DFT results

PBEsol gives Ti₂SrEuO₆ (space group I-42m, #121) (+2% biaxial strain in the (100) plane, other dimensions held) (remark: doubtful) an average DOS within approximately ±0.2 eV of the Fermi level of 0.616 states/eV per atom and a spin polarisation in the vicinity of the Fermi level of 68.71 %. PW91 gives VTiO₄ (space group Cmmm, #65) (-1% uniaxial strain along [001]) an average DOS within approximately ±0.2 eV of the Fermi level of 0.456 states/eV per atom, a spin polarisation in the vicinity of the Fermi level of 93.49 % and a largest local magnetic moment (spin contribution) of 0.908 Bohr magnetons. PBE gives Ti3Cr2N5 (space group C2/m) an average DOS within approximately ±0.2 eV of the Fermi level of 0.376 states/eV per atom, a spin polarisation in the vicinity of the Fermi level of -9.81 % and a largest local magnetic moment (spin contribution) of 2.380 Bohr magnetons. r2SCAN gives MoSiC₂ (space group P3m1, #156) (+1% biaxial strain in the (10-10) plane) (remark: doubtful: the average over energy may be far from the value at the Fermi level itself, and can even change the other way) an average DOS within approximately ±0.2 eV of the Fermi level of 0.281 states/eV per atom. r2SCAN+rVV10 predicts that Ga₂OTeI₂ (space group Pmm2, #25) (on the lattice of Cr2OTeI2) has an average DOS within approximately ±0.2 eV of the Fermi level of 0.311 states/eV per atom. PBEsol gives MoNb₂ZrN₄ (space group P2/m, #10) (-0.8% uniaxial strain along [010]) an average DOS within approximately ±0.2 eV of the Fermi level of 0.285 states/eV per atom, a strain energy per atom of 0.804 meV per atom and an axial stress under uniaxial loading (tensile positive) of -2.916 GPa. revTPSS predicts that TiPtNi2Si4 (space group Pm) has an average DOS within approximately ±0.2 eV of the Fermi level of 0.440 states/eV per atom. PBE+D3(BJ) gives SbVCl₄I₄ (space group Pmmm, #47) (+4.5% shear strain between [100] and [001]) an average DOS within approximately ±0.2 eV of the Fermi level of 0.385 states/eV per atom, a spin polarisation in the vicinity of the Fermi level of 34.30 %, a largest local magnetic moment (spin contribution) of 1.048 Bohr magnetons, a strain energy per atom of 2.219 meV per atom and a tangential stress of 0.528 GPa. PBE predicts that W₂TaCN₂ (space group P3m1, #156) has an average DOS within approximately ±0.2 eV of the Fermi level of 0.316 states/eV per atom. optB88-vdW predicts that GaCuTe₂ (space group C2/m, #12) (on the lattice of CuInTe2) has an average DOS within approximately ±0.2 eV of the Fermi level of 0.713 states/eV per atom and an average band velocity magnitude at E_F of 5.708 10⁵ m/s. r2SCAN gives IrMnB₂P₂ (space group P1, #1) (at 2 GPa) (remark: doubtful: the cells may differ in a second way, such as a distortion that only some of them made, so their differences needn't come from the stated change) an average DOS within approximately ±0.2 eV of the Fermi level of 0.103 states/eV per atom. r2SCAN gives Hf3Cu4Ge2 (space group P-62m) (+2.4% uniaxial strain along [11-20]) an average DOS within approximately ±0.2 eV of the Fermi level of 0.334 states/eV per atom, a strain energy per atom of 4.618 meV per atom and an axial stress under uniaxial loading (tensile positive) of 3.829 GPa.